When Ga5As4Sb (Imm2) is calculated with DFT (r2SCAN), the calculated E_gap is 0.52 eV.
We ran evGW0@r²SCAN on tetragonal CsCdTlF4 (I4mm) (using the CsMgTlF4 cell parameters) and found that its calculated E_gap is 6.01 eV.
We ran MS1 on cubic Pd2Si (Fm-3m) and found that its calculated E_gap is 0.00 eV. As measured, Pd2Si (P-62m) has a band gap of 0 eV (a metal, no gap).
We ran GW (G0W0 from HSE06) on tetragonal MgZnO2 (P4/nmm) (4/4 SL) and found that its calculated E_gap is 4.27 eV. Measurements on Mg0.5Zn0.5O (alloy) find a band gap of 4.5 eV (film, metastable solid solution).
We ran HSEsol on orthorhombic Al5As3Se3 (Pmm2) and found that its calculated E_gap is 2.03 eV.
We ran PBEsol+U on MgVO3 (Cmcm) (-3% uniaxial strain along [001], other dimensions held) and found that its calculated E_gap is 2.62 eV.
We ran DFT-PBEsol on orthorhombic SrCaSn2O6 (Amm2) and found that its calculated E_gap is 2.45 eV.
We ran hybrid DFT (HSE06) on orthorhombic Zr3TiN4 (Pmm2) and found that its calculated E_gap is 0.00 eV.
When tetragonal KCd2InSe4 (I-42m) ((001) in-plane biaxial strain of +1%) is calculated with hybrid DFT (HSE06) (remark: doubtful: it relaxed to a cell whose proportions differ from the given one's by over 8%), the calculated E_gap is 1.61 eV.
We ran HISS+SOC on rhombohedral In6GaAlAs8 (R3m) (using the In6GaAlP8 cell parameters) and found that its calculated E_gap is 1.13 eV.
We ran hybrid DFT (HSE06) on rhombohedral K2BaSnI6 (R3) (under uniaxial strain of -1.6% in the [11-20] direction) and found that its calculated E_gap is 3.60 eV.
When tetragonal LiSr2PO (P4/mmm) (using the LiSr2AsO cell parameters) is calculated with hybrid DFT (HSE06), the calculated E_gap is 0.79 eV.
When orthorhombic Mg3ZnO4 (Pmmm) (at 4 GPa) is calculated with DD-r²SCANH, the calculated E_gap is 6.59 eV.
We ran GW (G0W0 from r²SCAN) on orthorhombic CaGa2Te4 (Cccm) and found that its calculated E_gap is 1.25 eV.
When tetragonal TlNaCdSnS4 (I-4) is calculated with revPBE0+SOC, the calculated E_gap is 3.76 eV.
We ran DFT (r2SCAN) on trigonal Cu2InSb2 (P-3m1) (using the Zn2InSb2 cell parameters) and found that its calculated E_gap is 0.00 eV.
We ran vdW-DF on trigonal Mg2Hg4Se5Te (P3m1) and found that its calculated E_gap is 0.00 eV.
When Cr2Fe (Cmcm) is calculated with optB88-vdW, the calculated E_gap is 0.00 eV.
We ran hybrid DFT (HSE06) on monoclinic Ti2Mo2C3 (C2/m) ((001) in-plane biaxial strain of +2.25%) and found that its calculated E_gap is 0.00 eV.
We ran DFT-PBEsol on orthorhombic HfSn3O8 (C222) and found that its calculated E_gap is 2.43 eV.
We ran HLE17 on rhombohedral MgZrN2 (R-3m) ((0001) in-plane biaxial strain of -1%) and found that its calculated E_gap is 1.40 eV.
When tetragonal MgGa2GeN4 (I-42m) (under uniaxial strain of -1.5% in the [001] direction) is calculated with BEEF-vdW, the calculated E_gap is 1.98 eV.
When Ba2Mg4Se5S (C2) is calculated with hybrid DFT (HSE06), the calculated E_gap is 2.48 eV.
When cubic TiPt2In (Fm-3m) (using the TiNi2In cell parameters) is calculated with DFT-PBEsol, the calculated E_gap is 0.00 eV.
When CdMgSn (P4/nmm) (on the lattice of CdMnSn) is calculated with r²SCAN+rVV10, the calculated E_gap is 0.00 eV.
When TiSe (P63/mmc) is calculated with hybrid DFT (HSE06), the calculated E_gap is 0.00 eV.
When cinnabar (HgS) (P3221) (-0.75% uniaxial strain along [0001]) is calculated with DD-r²SCANH, the calculated E_gap is 2.35 eV. In experiments on unstrained HgS (cinnabar (alpha), P3121), the band gap is 2.1 eV (direct).
When trigonal Cu2AuSn2 (P3m1) (at 3 GPa) is calculated with DFT (r2SCAN), the calculated E_gap is 0.00 eV.
We ran PBEsol+DMFT on RuCu8 (I4/mmm) (on the lattice of RuNi8) and found that its calculated E_gap is 0.00 eV.
We ran evGW0@r²SCAN on Be2SbN3 (Cmc21) (on the lattice of Be2PN3) and found that its calculated E_gap is 4.19 eV.
We ran DD-RSH-CAM+SOC on rhombohedral LiSc2TaO6 (R3) (+2.25% biaxial strain in (0001), no Poisson relaxation) and found that its calculated E_gap is 7.44 eV.
When cubic Fr2NaAlF6 (Fm-3m) is calculated with hybrid DFT (HSE06), the calculated E_gap is 8.14 eV.